Calculated properties

## an antiparallel bilayer of H-WTe2 on ZrS2 sliding from AbC AcA to AbC BaB stacking, sites lettered from the bottom, anions in capitals, strained to a common lattice
rev-vdW-DF2 results
remark: not checked against measurements; rough, as the gap is nearly or fully closed
change in the electrostatic potential step (vacuum above minus below): -70.8 mV
switchable 2D polarization (half the magnitude of the change in the vertical dipole per area): 0.313 pC/m